monoclinic PtNi3Si4 in #6, (001) in-plane biaxial strain of -1.5%
functional: DFT (PBE)
theoretical band gap: 0.00 eV

rhombohedral ZnSiN2 in #160, uniaxial strain ε = -1.5% along [11-20]
functional: DFT (PBEsol)
theoretical band gap: 0.67 eV

trigonal Ga5AlN6 in #157, (0001) in-plane biaxial strain of +1.5%
functional: HSE06@PBE
theoretical band gap: 3.12 eV

trigonal HfVTiN3 in #164, P-3m1 ordering, 33% unlike pairs
functional: DFT (PBE)
theoretical band gap: 0.00 eV

Ag in Fm-3m, at 9 GPa
functional: PW91
theoretical band gap: 0.00 eV
measured: Ag (Fm-3m) at ambient pressure: band gap 0 eV (a metal, no gap)

rhombohedral YAlN2 in #166
functional: DFT (r2SCAN)
theoretical band gap: 1.12 eV

rhombohedral Ge3Si3N8 in #146
functional: r2SCAN+rVV10
theoretical band gap: 3.50 eV

tetragonal LaCu2Ge2 in #139
functional: DFT (r2SCAN)
theoretical band gap: 0.00 eV